Calculated properties

## rhombohedral Ca8AsP3I4 [R-3m, no. 166], point defect V_As, defect formation energy minimized over growth conditions
r²SCAN+rVV10 with HSE06 band edges results
remark: further charges may be stable
formation energy with the Fermi level at midgap: -0.20 eV

## triclinic Y4Hf3O12 [P-1, no. 2], point defect Mg_Y, Wyck. 2i, x/a = 0.11, y/b = 0.13, z/c = 0.4
r²SCAN with HSE06 band edges results
E_ZPL (electron capture, initial charge 0): 4.81 eV
Franck-Condon shift dFC for capture of an electron by a center of charge 0: 1.38 eV
average phonon energy ⟨ħω⟩ for electron trapping at a defect of charge 0: 51 meV
lower-bound Huang-Rhys factor for capture of an electron by the defect with charge 0: 26.9
configuration-coordinate crossing-point barrier for electron capture by the 0 charge state: 2.14 eV
free-to-bound emission peak (radiative electron capture, initial q = 0): 3.43 eV

## W3.75Ta1.25Si3 [I4/mcm], random alloy
r²SCAN results
E_form: -0.29 eV atom⁻¹

## Hg2(H4TeO6)(H6TeO6)·2H2O [P-1], (-111) surface, ending in H over H, O and H2O2, from the bulk band edges
r²SCAN+rVV10 results
E_vac − E_VBM: 6.96 eV

## LaY3Se6 [P21/m], (001) surface, ending in Se over YSe
r²SCAN+rVV10 results
change in distance of the outermost Se atoms from the slab midplane on relaxation: 0.14 Å

## NbxTa1−xS2 (x = 0.25) [P63/mmc, no. 194], random solid solution
r²SCAN+rVV10 results
mean atomic volume: 19.5 Å³ per atom

## Cd2Si2AsP3 [C2], As vacancy, in the growth that favours it most
r²SCAN with HSE06 band edges results
defect formation energy at the valence band maximum (q = +3): 1.47 eV
defect formation energy at the valence band maximum (q = +2): 1.65 eV
defect formation energy at the valence band maximum (q = +1): 1.87 eV
defect formation energy at the valence band maximum (q = 0): 2.54 eV
defect formation energy at the valence band maximum (q = -1): 3.30 eV
defect formation energy at the valence band maximum (q = -2): 5.25 eV

## monoclinic FeHP2O7 (001) surface [P21/c, no. 14], H-terminated, with Fe beneath
r²SCAN+U results
change in distance of the outermost H atoms from the slab midplane on relaxation: -0.50 Å

## Sr3V0.75Ti1.25O7 [I4/mmm, no. 139], random solid solution
HSE06 results
theoretical band gap: 2.45 eV

## β-Ga2O3, C_O-Cl_O
HSE06 results
remark: shallow levels aren't counted
lower limit of the stable charge-state range: -1 e

## monoclinic KHC2O4 (010) surface [P21/c, no. 14], KO-terminated, with O beneath, from the bulk band edges
HSE06 results
CBM depth below vacuum: 2.15 eV

## orthorhombic SrCaSn [Pnma, no. 62], point defect H_i, defect formation energy minimized over growth conditions
r²SCAN with HSE06 band edges results
remark: further charges may be stable
defect formation energy at the valence band maximum (q = +1): 0.77 eV
defect formation energy at the valence band maximum (q = -1): 0.93 eV

## B-Nb2O5 [C2/c], neutral Nb vacancy, Nb-rich
r²SCAN results
defect formation enthalpy ΔHf: 13.83 eV

## hexagonal BaAg4In6 [P-6m2, no. 187], Ba diffusion via vacancies, path: the easiest that leads in all three directions
r²SCAN on a learned potential's paths results
activation energy for migration in all three dimensions: 3.54 eV

## triclinic Ag2W2O7 [P-1, no. 2], neutral point defect V_Ag, Ag-rich chemical potentials, position 2i, (x, y, z) = (0.22, 0.83, 0.54)
r²SCAN results
unrelaxed defect formation energy: 1.53 eV

## monoclinic TeSe5 [C2, no. 5], point defect N_Se, 4c position, (x, y, z) = (0.11, 0.61, 0.34), growth chemical potentials minimizing the defect's E_form
r²SCAN+rVV10 with HSE06 band edges results
defect formation energy at the valence band maximum (q = +1): 3.75 eV
defect formation energy at the valence band maximum (q = 0): 3.59 eV
defect formation energy at the valence band maximum (q = -1): 4.04 eV

## monoclinic Cu2CdSnSe3S [Cm, no. 8], point defect Al_Sn
HSE06 results
(0/1-) charge transition level above the VBM: 0.04 eV
(0/1-) charge transition level below the CBM: 0.70 eV

## cubic RhSbSe [P213, no. 198], point defect Cl_Se, defect formation energy minimized over growth conditions
r²SCAN with HSE06 band edges results
remark: further charges may be stable
defect formation energy at the valence band maximum (q = +1): 0.07 eV
defect formation energy at the valence band maximum (q = 0): 1.21 eV

## monoclinic K2PaF7 (10-1) surface [C2/c, no. 15], F-terminated, with K beneath
r²SCAN results
surface energy γ: 0.26 J m-2

## 2H-WS2 [P63/mmc, no. 194], point defect Si_W
r²SCAN+rVV10 with HSE06 band edges results
unpaired-spin count for q = -1: 1
unpaired-spin count for q = -2: 0.00

## trigonal Mn4B2S6O25 (10-11) surface [P-3, no. 147], terminated by O (out of MnO3), with a half layer of O, S, MnO2 (out of MnO3) and O beneath, from the bulk band edges
r²SCAN+U results
CBM depth below vacuum: 2.61 eV

## tetragonal PtS [P42/mmc, no. 131], point defect Pt_i
r²SCAN with HSE06 band edges results
remark: further charges may be stable
unpaired-spin count for q = +2: 0.00
unpaired-spin count for q = +1: 1
unpaired-spin count for q = 0: 0.00

## Ir3Si5 [P21/c], N on Si's site, site 4e at 0.45 0.22 0.31
DD-RSH-CAM results
(1-/3-) charge transition level above the VBM: 1.01 eV
(1-/3-) charge transition level below the CBM: 0.30 eV

## monoclinic GaAl2Sb3 [Cc, no. 9], point defect V_Ga, defect formation energy minimized over growth conditions
r²SCAN+rVV10 with HSE06 band edges results
remark: further charges may be stable
defect formation energy at the valence band maximum (q = +1): 2.31 eV
defect formation energy at the valence band maximum (q = -1): 2.88 eV
defect formation energy at the valence band maximum (q = -2): 3.40 eV
defect formation energy at the valence band maximum (q = -3): 4.18 eV

## 2H-WTe2, point defect V_W
r²SCAN+rVV10 with HSE06 band edges results
ZPL for capture of a valence-band hole (initial charge state -1): 0.74 eV
Franck-Condon shift dFC for capture of a hole by a center of charge -1: 0.08 eV
luminescence band maximum for radiative capture of a hole by the defect with charge -1: 0.66 eV
PL FWHM (300 K, hole capture, initial charge -1): 0.15 eV

## LaGa2Al2 [I4/mmm], (101) surface, ending in half a plane of La over Al
r²SCAN results
change in distance of the outermost La atoms from the slab midplane on relaxation: -0.31 Å

## RbIO4 [I41/a], Ba on Rb's site, in equilibrium with the phases into which the crystal would decompose
r²SCAN with HSE06 band edges results
remark: further charges may be stable
defect formation energy at the valence band maximum (q = +1): -2.83 eV

## orthorhombic ZnSeO3 [Pnma, no. 62], point defect V_O, on the 8d position, fractional coordinates 0.19, 0.08, 0.37
r²SCAN with HSE06 band edges results
remark: further charges may be stable
PL FWHM (300 K, hole capture, initial charge -2): 0.64 eV

## zinc-blende InP [F-43m], Mg on In's site next to P on In's site
r²SCAN results
ΔE relative to the closest pair (lowest found, q = +1, d = 5.91 Å): 0.18 eV

## tetragonal Mo5Ge3 (110) surface [I4/mcm, no. 140], terminated by 2 Ge, with 2 Mo beneath
r²SCAN results
E_vac − EF: 4.76 eV

## monoclinic Be2Sn2As3P [C2, no. 5], point defect Pm_Sn, defect formation energy minimized over growth conditions
r²SCAN with HSE06 band edges results
defect formation energy at the valence band maximum (q = +1): 3.46 eV
defect formation energy at the valence band maximum (q = 0): 2.94 eV
defect formation energy at the valence band maximum (q = -1): 2.97 eV

## tetragonal YBi2Cu2O4Se2 (001) surface [I4/mmm, no. 139], Se-terminated, with 2 Cu beneath and, on the other side, Bi-terminated, with 2 O beneath
r²SCAN results
avg. surface energy γs: 0.59 J m-2
azimuthally averaged mean surface stress (tensile > 0): -0.8 N/m